Simulation summary

Formula  System  Theory  Remark  Bader charge of F (ground state) [e]  Bader charge of F (with the core hole, counting its charge) [e]  Adsorbate's gain of Bader electrons with the core hole (which overstates the charge transfer)  Range of the initial-state F 1s shifts over the like atoms (highest less lowest) [eV]
amorphous HfO2 with a surface fluorine density of 6.7 nm⁻²  F atom (bonded to B, and to Hf of the surface; one of 2 alike) of intact adsorbed BF3, at a coverage of 0.84/nm²  r2SCAN on r2SCAN+rVV10 geometries  one small patch, and a learned potential made the glass; the surface is metastable, as it has a lower form  -0.83  -0.03  0.16  0.19